DFT results

HSE06-D3(BJ)//r²SCAN+rVV10 gives the etch step (*O)SiF2(CH3) + HF(g) → *OH + SiF3(CH3)(g) (HF breaking the last Si-O back bond) on OH-terminated SiO2(101) (α-cristobalite, single silanols, 4.9 OH nm⁻²) (1.63 nm² cell) a lowest unoccupied level of the slab (after the step, with any gaseous product gone, relative to vacuum) of -1.44 eV.